third transition state in the aqueous cleavage of the Si-Si bond of SiH2-SiH2 in the ring SiH2(SiH2)5 (a cluster model of amorphous silicon) by OH⁻, 3 further explicit waters, etchant at 1 mol/L, associative path; at this point: H transfer; ωB97M-V/SMD//B3LYP-D4; net atomic charge of the leaving Si from IAO population analysis: -0.12 e